Calculated properties

| crystal | case | theory | remark | 0 K thermochemical threshold energy [eV] |
|---|---|---|---|---|
| the gas-phase dissociative electron attachment e⁻ + Cu(nacnac)(SMe2) → Cu(SMe2) + nacnac⁻ | nacnac: N,N'-dimethyl-2,4-pentanediiminato | B2GP-PLYP-D3(BJ)//ωB97X-D3(BJ) | not checked against measurements | 2.49 |
| gas-phase ion-pair formation e⁻ + SbH2(SMe) → SbH2⁻ + SMe⁺ (rearranged) + e⁻ | - | CCSD(T)//ωB97X-D3(BJ) | not checked against measurements | 8.88 |
| gas-phase ion-pair formation e⁻ + Nb(tBu)F4 → Nb(tBu)F3⁺ + F⁻ + e⁻ | - | B2GP-PLYP-D3(BJ)//ωB97X-D3(BJ) | not checked against measurements | 8.92 |
| gas-phase dissociative ionization e⁻ + Se(NEtMe)2 → Se(NEtMe)⁺ + NEtMe + 2 e⁻ | - | PBE0-D3(BJ)//ωB97X-D3(BJ) | not checked against measurements | 9.30 |
| gas-phase ion-pair formation e⁻ + SnMe3(OMe) → SnMe3⁺ + OCH3⁻ + e⁻ | - | CCSD(T)//ωB97X-D3(BJ) | not checked against measurements | 8.45 |
| gas-phase dissociative electron attachment e⁻ + Zr(SiH3)(NMe2)3 → Zr(SiH3)(NMe2)2 + NMe2⁻ | - | ωB97M-V//ωB97X-D3(BJ) | not checked against measurements | 3.58 |
| gas-phase dissociative ionization e⁻ + AlMe2(Me-amd) → AlMe(Me-amd) + CH3⁺ + 2 e⁻ | Me-amd: N,N'-dimethylacetamidinato | CCSD(T)//ωB97X-D3(BJ) | not checked against measurements | 13.45 |
| the gas-phase dissociative ionization e⁻ + CrO2(NMe2)2 → CrO(NMe2)2 + O⁺ + 2 e⁻ | - | r2SCAN-D4//ωB97X-D3(BJ) | not checked against measurements; the double hybrid and the other functionals disagree | 19.42 |
| gas-phase dissociative ionization e⁻ + TeCl(OSiMe3) → TeCl + OSiMe3⁺ (rearranged) + 2 e⁻ | - | PBE0-D3(BJ)//ωB97X-D3(BJ) | not checked against measurements | 8.77 |
| gas-phase dissociative electron attachment e⁻ + SbMe2(NEtMe) → SbMe(NEtMe)⁻ + CH3 | - | r2SCAN-D4//ωB97X-D3(BJ) | not checked against measurements | 1.37 |
| gas-phase dissociative electron attachment e⁻ + Cu(OH)(iPr-amd) → Cu(OH)⁻ + iPr-amd | iPr-amd: N,N'-diisopropylacetamidinato | ωB97M-V//ωB97X-D3(BJ) | not checked against measurements | 1.87 |
| the gas-phase dissociative electron attachment e⁻ + PtCp2 → PtCp⁻ + Cp | - | B2GP-PLYP-D3(BJ)//ωB97X-D3(BJ) | not checked against measurements | 2.09 |
| gas-phase dissociative ionization e⁻ + AlH(NMe2) → AlH + NMe2⁺ (rearranged) + 2 e⁻ | - | B2GP-PLYP-D3(BJ)//ωB97X-D3(BJ) | not checked against measurements | 8.29 |
| gas-phase dissociative ionization e⁻ + Zr(NMe2)3(SMe) → Zr(NMe2)3⁺ + SMe + 2 e⁻ | - | B2GP-PLYP-D3(BJ)//ωB97X-D3(BJ) | not checked against measurements | 9.02 |
| gas-phase dissociative ionization e⁻ + SnMe3(OMe) → SnMe2(OMe)⁺ + CH3 + 2 e⁻ | - | CCSD(T)//ωB97X-D3(BJ) | not checked against measurements | 9.49 |
| gas-phase dissociative electron attachment e⁻ + SnH3(OSiMe3) → SnH2(OSiMe3) + H⁻ | - | CCSD(T)//ωB97X-D3(BJ) | not checked against measurements | 2.46 |
| gas-phase dissociative ionization e⁻ + Mg(OH)(acac) → Mg(acac)⁺ + OH + 2 e⁻ | acac: acetylacetonato | r2SCAN-D4//ωB97X-D3(BJ) | not checked against measurements | 10.73 |
| gas-phase ion-pair formation e⁻ + VCp(OH) → V(OH)⁺ + Cp⁻ + e⁻ | - | r2SCAN-D4//ωB97X-D3(BJ) | not checked against measurements | 9.71 |
| fragmentation of the vapor-phase W(CO)5(py) complex on electron capture into a W(CO)5⁻ ion and a pyridine molecule | py: pyridine | r2SCAN-D4//ωB97X-D3(BJ) | not checked against measurements | -0.69 |
| gas-phase dissociative ionization e⁻ + Mg(NH2)(NHtBu) → Mg(NHtBu) + NH2⁺ + 2 e⁻ | - | ωB97M-V//ωB97X-D3(BJ) | not checked against measurements | 14.81 |
| the gas-phase ion-pair formation e⁻ + La(iPr-fmd)3 → La(iPr-fmd)2⁺ + iPr-fmd⁻ + e⁻ | iPr-fmd: N,N'-diisopropylformamidinato | ωB97M-V//ωB97X-D3(BJ) | not checked against measurements | 7.06 |
| gas-phase dissociative ionization e⁻ + Co(CO)2(NO)(PMe3) → Co(CO)(NO)(PMe3) + CO⁺ + 2 e⁻ | - | PBE0-D3(BJ)//ωB97X-D3(BJ) | not checked against measurements | 15.55 |
| gas-phase ion-pair formation e⁻ + SbCl2(OiPr) → SbCl2⁻ + OiPr⁺ (rearranged) + e⁻ | - | ωB97M-V//ωB97X-D3(BJ) | not checked against measurements; a ground state's spin is unsure | 6.84 |
| gas-phase dissociative ionization e⁻ + Ge(hmds)(OH) → Ge(hmds)⁺ + OH + 2 e⁻ | hmds: bis(trimethylsilyl)amido | PBE0-D3(BJ)//ωB97X-D3(BJ) | not checked against measurements | 9.88 |